{"formula": "indium zinc oxide (amorphous, 1 In per 1 Zn)", "case": "O atom (neighbours Zn at 2.01 Å (which has 4 O), In at 2.07 Å (4 O), In at 2.20 Å (6 O); 2.69 Å from the defect) at an O vacancy (charge +2; the missing O was bonded to 2 In and 2 Zn; nearest metals Zn at 2.1 Å, In at 2.3 Å, In at 2.5 Å, Zn at 3.0 Å and Zn at 3.1 Å)", "xc": "r²SCAN with a full core hole", "remark": "such values missed their lab check; a learned potential made the glass", "defect-induced shift of the same atom's O K-edge onset [eV]": -0.29, "defect-induced shift of the same atom's O K-edge absorption centroid [eV]": -0.57}
{"formula": "bare Mo(110) surface", "case": "hexamethyldisilazane adsorbed, A = 1.12 nm² per cell", "xc": "rev-vdW-DF2//r²SCAN+rVV10", "remark": "this method missed its lab check on desorption", "molecular ΔE_ads (negative for binding) [eV]": -0.86}